Computed values

Compound & System & Theory & Remark & Mo-O bond length in the transition state (breaking bond) [Å] & Rigid-slab imaginary frequency at the first-order saddle point, given as a positive number [cm⁻¹] & Bader charge on the adsorbate in the transition state (net) [e] & Change in forward activation energy on including zero-point energy [eV] \\
\hline
reaction MoO2(acac)2* → MoO2(acac)* + acac* on Mo(110) precovered with 9.1 CO per nm² & 1.75 nm² cell, acac: acetylacetonate & rev-vdW-DF2 & DFT didn't follow the whole path & 2.13 & 89 & -1.69 & -0.10 \\
the reaction Mo(CO)* → Mo* + CO* on Mo/Si-terminated tetragonal MoSi2(110) & - & rev-vdW-DF2 & - & 2.88 & 44 & -0.55 & 0.00 \\